crystal; space group; system; method; work function φ [eV]
IrSc3Zn2; No. 65; (010) surface; r2SCAN; 3.95
Mn2NiTe4; No. 227; (111) surface; r2SCAN; 5.17